transition-state theory on optB88-vdW//r2SCAN+rVV10 gives the reaction Mo(NtBu)2(NMe2)2 → Mo(NtBu)2(NMe2)* + NMe2* (Mo(NtBu)2(NMe2)2 = bis(tert-butylimido)bis(dimethylamido)molybdenum) at a full inhibitor layer of 3-hexyne (bound by hexyne → C6H9* + ½ H2; 2.8 per nm²), less one molecule per cell, on clean TiN (100) facet (1.78 nm² surface unit cell, gas-phase pressure of 10 Pa) (remark: not checked against measurements; a product has no bond to the surface, and might desorb; from a constrained structure, not a true saddle; with estimated vibrations) a base-10 logarithm of the reverse rate coefficient in s⁻¹ at 250 °C of 4.2.
transition-state theory on rev-vdW-DF2//r2SCAN+rVV10 predicts that the reaction [C4H7O]* + HfI4 → I* + [C4H7O]HfI3* at a full inhibitor layer of butanal (bound by butanal → C4H7O* + ½ H2; 4.0 per nm²) on pristine W(110) (1.48 nm² surface unit cell, gas-phase pressure of 10 Pa) (remark: not checked against measurements; a product has no bond to the surface, and might desorb; from a constrained structure, not a true saddle; the top may be a constrained point on the way into the layer; with estimated vibrations) has a base-10 logarithm of the reverse rate coefficient in s⁻¹ at 250 °C of 4.8.
transition-state theory on ωB97M-V//r2SCAN+rVV10 gives the reaction O-H* + Hf(NMe2)4 → O-Hf(NMe2)3* + HNMe2 (Hf(NMe2)4 = tetrakis(dimethylamido)hafnium) at a full inhibitor layer of (diethylamino)trimethylsilane (bound by SiMe3(NEt2) + H* → SiC3H9* + C4H11N; 2.5 per nm²) on a-HfO$_{2}$ (6.7 OH/nm²) (1.19 nm² surface unit cell, gas-phase pressure of 10 Pa) (remark: not checked against measurements; a surface atom is drawn up, over an unknown barrier; one patch of a glass that a learned potential made; the top may be a constrained point on the way into the layer; with estimated vibrations) a base-10 logarithm of the reverse rate coefficient in s⁻¹ at 250 °C of 3.8.
transition-state theory on r2SCAN+rVV10 predicts that the reaction Ru(dmpd)2 → C14H21Ru* + H* (by C-H scission; Ru(dmpd)2 = bis(2,4-dimethylpentadienyl)ruthenium) at a full inhibitor layer of bis(dimethylamino)dimethylsilane (bound by SiMe2(NMe2)2 → SiC6H17N2* + ½ H2; 1.9 per nm²) on pristine Ru(0001) (1.57 nm² surface unit cell, gas-phase pressure of 10 Pa) (remark: not checked against measurements; a product has no bond to the surface, and might desorb; the inhibitors move aside, over an unknown barrier; with estimated vibrations) has a base-10 logarithm of the reverse rate coefficient in s⁻¹ at 250 °C of 5.3.
transition-state theory on rev-vdW-DF2//r2SCAN+rVV10 gives the reaction OH* + pyrrole → NC4H4* + H2O on amorphous Al2O3 with 7.2 OH per nm² (1.11 nm² cell, gas at 10 Pa) (remark: this method missed its lab check on sticking probabilities; one patch of a glass that a learned potential made; other bonds change too; the slab has a lower form) a base-10 logarithm of the reverse rate coefficient in s⁻¹ at 250 °C of 12.4 and a log10 of the reaction probability at 250 °C of -11.0.
transition-state theory on rev-vdW-DF2//r2SCAN+rVV10 predicts that the reaction O-H* + GeH4 → O-GeH3* + H2 on amorphous SiO2 with 4.1 OH per nm² (1.45 nm² cell, gas at 10 Pa) (remark: this method missed its lab check on sticking probabilities; one patch of a glass that a learned potential made; the slab has a lower form) has a base-10 logarithm of the reverse rate coefficient in s⁻¹ at 250 °C of -4.5 and a log10 of the reaction probability at 250 °C of -16.0.
transition-state theory on r2SCAN+rVV10 gives the reaction N-H* + HfCpCl3 → N-Hf(C5H5)Cl2* + HCl (HfCpCl3 = trichloro(cyclopentadienyl)hafnium) on amorphous Si$_{3}$N$_{4}$, surface groups: 4.3 NH$_{2}$/nm² + 4.3 NH/nm² (1.16 nm² surface unit cell, gas-phase pressure of 10 Pa) (remark: this method missed its lab check on sticking probabilities; its edge-sharing tetrahedra may be unusually reactive; one patch of a glass that a learned potential made; the adsorbed by-product has given its proton to another atom; the slab has a lower form) a base-10 logarithm of the reverse rate coefficient in s⁻¹ at 250 °C of 11.2.
transition-state theory on rev-vdW-DF2//r2SCAN+rVV10 predicts that the reaction Ru(EtCp)2 → C14H17Ru* + H* (by C-H scission; Ru(EtCp)2 = bis(ethylcyclopentadienyl)ruthenium) at a full inhibitor layer of methanethiol (bound by MeSH → CH3S* + ½ H2; 6.1 per nm²) on pristine Cu(111) (1.48 nm² surface unit cell, gas-phase pressure of 10 Pa) (remark: not checked against measurements; a surface atom is drawn up, over an unknown barrier; an unconfirmed saddle; with estimated vibrations) has a base-10 logarithm of the reverse rate coefficient in s⁻¹ at 250 °C of 6.3.